Computed values

DFT-r2SCAN run on (6̄ 6 7)/(7̄ 7 5) asymmetric [110] tilt boundary with a misorientation of 12.7° in CsCl-structured RuAl finished: circumradius of the largest empty Delaunay sphere through the nuclei = 2.10 Å
DFT-r2SCAN run on (112̄7) symmetric tilt boundary about the [11̄00] axis in hexagonal close-packed Ru finished: r_void,max (void center to nearest nucleus) = 2.09 Å
DFT-r2SCAN run on Σ51 (117)[1-10] symmetric tilt grain boundary in bcc W finished: r_void,max (void center to nearest nucleus) = 2.27 Å
DFT-r2SCAN run on (112̄3) symmetric tilt boundary about the [11̄00] axis in hexagonal close-packed Hf (remark: the boundary is a wide layer) finished: r_void,max (void center to nearest nucleus) = 2.25 Å